Calculated properties

SevenNet-0 (machine-learned potential) predicts that Ba2AgAuSb2 [Pc] (+1% uniaxial strain along [100], other dimensions held) has an E_strain of 0.519 meV atom⁻¹ and a stress along the uniaxial loading direction (positive for tension) of 0.502 GPa.

HSE06 gives VNa2KO4 [I-42m] an average volume per atom of 15 Å³ per atom.